First-principles data

Calculations on a fluorinated hexagonal La<sub>2</sub>O<sub>3</sub>(0001) model with F, restructured, at a HF coverage of 0.8 per nm² (periodic surface cell, 1.20 nm² in area) with r²SCAN+rVV10 (remark: a rebuilt layer, which a real surface needn't reach; from a provisional projection) yield a mean ICOHP of the intact back bonds to La before the modification (lifted surface O bonded to 1 H of the added atoms) of -4.11 eV and a mean ICOHP of the intact back bonds to La after the modification (lifted surface O bonded to 1 H of the added atoms) of -2.46 eV.